Computed values

- tetragonal CdTl (P4/mmm): PBEsol volume per atom 25.2 Å^3/atom
- Mn2Zr Laves phase, spins ferromagnetic: vdW-DF-cx volume per atom 13.8 Å^3/atom
- tetragonal WGeSi (I4mm), -1.5% biaxial strain in the (001) plane: PET-MAD-S 1.6 (machine-learned potential) volume per atom 13.9 Å^3/atom
- cubic Fe4NiCo3 (Im-3m), -4.5% uniaxial strain along [001]: MACE-MPA-0 (machine-learned potential) volume per atom 11.5 Å^3/atom